At the r2SCAN meta-GGA level, ScHf₅N₅ in C2/m shows a shear modulus G of 143 GPa, an E of 357 GPa, a Poisson's ratio of 0.25, a ρ of 12.1 g/cm3, a bulk modulus of 240 GPa and an AU of 0.06.